Calculated properties

Compound & Space group & Functional & Remark & Result \\
\hline
Na$_{3}$PmBi$_{2}$Te$_{6}$ & C2/m, No. 12 & r2SCAN+rVV10 & - & energy separation between the two highest valence bands 0.11 eV \\
FrAs$_{4}$O$_{6}$Cl & P6/mmm, No. 191 & r2SCAN+rVV10 & - & mean atomic volume 19 Å³/atom \\
HfTa$_{8}$Nb$_{2}$ & C2/m, No. 12 & r2SCAN & metallic, and in good metals electrons carry most of the heat & K/μ 3.59; longitudinal speed of sound 4.10 km/s; shear sound velocity 1.85 km/s; average speed of sound 2.08 km/s; Debye temperature (Θ$_{D}$) 235 K; minimal lattice thermal conductivity (k$_{min}$) 0.62 W/(m K) \\
Y10C3Bi4 & I4/mmm & r2SCAN+rVV10 & - & mean atomic volume 25 Å³/atom \\
PbB$_{2}$O$_{3}$F$_{2}$ & P31m, No. 157 & r2SCAN & - & energy separation between the two highest valence bands 0.31 eV \\
SrMn$_{6}$O$_{12}$ & C2/m, No. 12 & r2SCAN+U shifted to the HSE06 gap & - & principal refractive index at 589 nm (54° from a) 2.58; refractive index for 589 nm light polarised parallel to the b-axis 3.32; refractive index n for 589 nm light polarised at 13° to the c axis 3.36 \\
SrCoF6 & R-3 & r2SCAN+U & - & paramagnetic Curie temperature θ$_{p}$ -0.71 K \\
La$_{2}$GeSi & Cmc2$_{1}$, No. 36 & r2SCAN & - & closest Ge–Si contact distance 2.54 angstrom; closest La–Si contact distance 3.16 angstrom \\
K$_{2}$Co(H$_{2}$P$_{2}$O$_{7}$)$_{2}$·2H$_{2}$O & P$\bar{1}$, No. 2 & r2SCAN+U shifted to the HSE06 gap & - & principal refractive index at 589 nm (43° from a) 1.51; refractive index at 589 nm for light polarized at 50° to b 1.53; refractive index n for 589 nm light polarised at 26° to the c axis 1.56 \\
PdAu$_{15}$ & P$\bar{6}$m2, No. 187 & r2SCAN & - & mean net atomic charge of Pd from Bader analysis 0.07 e; mean net atomic charge of Au from Bader analysis 0.00 e \\
Mg$_{2}$VBr$_{6}$ & P$\bar{3}$1m, No. 162 & r2SCAN+U+rVV10 & - & CBM effective mass 5.60 m₀ \\
La$_{6}$GeSe$_{5}$ & C2/m, No. 12 & r2SCAN+rVV10 & - & C$_{abs}$/V of a small sphere in water (400–700 nm) 18 μm²/μm³; C$_{abs}$/V of a small sphere in water (700–1350 nm) 22 μm²/μm³ \\